{"compound": "reaction chain-C6* → CCCCC* + C* on Al-terminated θ-CuAl2(001)", "system": "chain-C6: a chain of bare carbon atoms", "method": "optB88-vdW//rev-vdW-DF2", "remark": "not checked against measurements; the surface itself rearranges", "reaction energy with each species adsorbed separately [eV]": -0.07}
{"compound": "β-gallium oxide", "system": "As atom occupying an O lattice site, on the 4i site with 3 Ga neighbours at a mean 1.87 Å", "method": "DD-RSH-CAM", "remark": "an unsure finite-size correction; the host's gap may be too wide; this method missed its lab check", "(5+/+) level relative to the valence band maximum [eV]": 3.31, "(5+/+) level's depth below the conduction band minimum [eV]": 2.43}
{"compound": "dehydrated a-SiO₂ (strained, exposed Si sites, 1.4 free OH nm⁻²)", "system": "C atom (bonded to H and 2 C; one of 4 alike) of intact adsorbed benzotriazole, coverage 0.69 per nm²", "method": "PBEsol ΔSCF on r²SCAN+rVV10 geometries", "remark": "not checked against measurements; one small patch, and a learned potential made the glass; the surface is metastable, as it has a lower form", "core-level C 1s binding-energy shift (relative to C bonded to H and 2 C in gaseous benzotriazole, 1.38 and 1.40 Å from its heavy neighbours) [eV]": 0.75}
{"compound": "In-Ga-Zn oxide (amorphous, 5:1:3 metal atomic ratio)", "system": "O atom (bonded to 3 In and 1 Zn; 2.75 Å from the defect) (the lower in coupling of 2 such) at an O vacancy holding one H (charge -1; as H on metal; the missing O was bonded to 2 In, 1 Ga and 1 Zn; nearest metals In at 1.8 Å, In at 1.9 Å, In at 2.7 Å, In at 3.3 Å and Ga at 3.6 Å)", "method": "DFT-r2SCAN", "remark": "such values missed their lab check; a learned potential made the glass; it may ionize in a larger cell; metals trap two of the electrons, and in HSE06 such forms are almost never as stable as charge +1", "¹⁷O C_Q [MHz]": 0.67, "η_Q": 0.83}